N bound to the Al vacancy in OsAl (space group Pm-3m, #221) (N coordination: 2 Al + 3 Os, one Os atom shifted from Os site to Al site) was studied in r²SCAN+rVV10 on rescaled r²SCAN geometries (remark: not checked against measurements; the lone vacancy reconstructs, with one Os atom moved from its own site to a site of Al), where its binding energy E$_b$ between the vacancy and the N interstitial (zero-point vibrations omitted, positive if binding is favourable) equals 0.78 eV and its trapping energy of interstitial nitrogen at the vacancy (positive if trapping is favourable, including r2SCAN zero-point energy) equals 0.78 eV.
Within PBEsol on rescaled r²SCAN geometries, N bound to the C vacancy in TaC (tantalum monocarbide) (space group Fm-3m, #225) (nitrogen with 6 Ta in its first coordination shell) (remark: not checked against measurements) is found to have a binding energy E$_b$ between the vacancy and the N interstitial (zero-point vibrations omitted, positive if binding is favourable) of 5.20 eV and a trapping energy of interstitial nitrogen at the vacancy (positive if trapping is favourable, including r2SCAN zero-point energy) of 5.26 eV.
N trapped at a vacancy in Mo (space group Im-3m) (N next to 5 Mo) was studied in r2SCAN (remark: not checked against measurements), where its binding energy E$_b$ between the vacancy and the N interstitial (zero-point vibrations omitted, positive if binding is favourable) equals 1.98 eV and its ZPE-corrected binding energy of interstitial nitrogen to the vacancy (positive for attraction) equals 1.99 eV.
N bound to the Si vacancy in TiSi$_2$ (titanium disilicide) (space group Fddd, #70) (N with 1 Si and 3 Ti neighbors) was studied in RPBE on rescaled r²SCAN geometries (remark: not checked against measurements), where its binding energy E$_b$ between the vacancy and the N interstitial (zero-point vibrations omitted, positive if binding is favourable) equals 1.12 eV and its trapping energy of interstitial nitrogen at the vacancy (positive if trapping is favourable, including r2SCAN zero-point energy) equals 1.14 eV.
N bound to the Al vacancy in TiAl$_3$ (titanium trialuminide) (space group I4/mmm, #139) (energetically most favorable Al site, N adjacent to 3 Al and 2 Ti) was studied in r²SCAN+rVV10 on rescaled r²SCAN geometries (remark: not checked against measurements), where its binding energy E$_b$ between the vacancy and the N interstitial (zero-point vibrations omitted, positive if binding is favourable) equals 1.05 eV and its trapping energy of interstitial nitrogen at the vacancy (positive if trapping is favourable, including r2SCAN zero-point energy) equals 1.04 eV.
Within r2SCAN, N trapped at a vacancy of Ru in RuAl (space group Pm-3m) (N next to 2 Al and 3 Ru) (remark: not checked against measurements) is found to have a binding energy E$_b$ between the vacancy and the N interstitial (zero-point vibrations omitted, positive if binding is favourable) of 0.34 eV and a ZPE-corrected binding energy of interstitial nitrogen to the vacancy (positive for attraction) of 0.34 eV.
Within PBEsol on rescaled r²SCAN geometries, N trapped at a vacancy of Pt in PtAl2 (space group Fm-3m) (N next to 4 Al) (remark: not checked against measurements; a lower, broken-up form of the interstitial isn't counted) is found to have a binding energy E$_b$ between the vacancy and the N interstitial (zero-point vibrations omitted, positive if binding is favourable) of 2.47 eV and a trapping energy of interstitial nitrogen at the vacancy (positive if trapping is favourable, including r2SCAN zero-point energy) of 2.48 eV.
Within r²SCAN+rVV10 on rescaled r²SCAN geometries, N bound to the Ni vacancy in NiAl (nickel monoaluminide) (space group Pm-3m, #221) (N with 1 Ni and 4 Al neighbors) (remark: not checked against measurements) is found to have a binding energy E$_b$ between the vacancy and the N interstitial (zero-point vibrations omitted, positive if binding is favourable) of 1.05 eV and a trapping energy of interstitial nitrogen at the vacancy (positive if trapping is favourable, including r2SCAN zero-point energy) of 1.06 eV.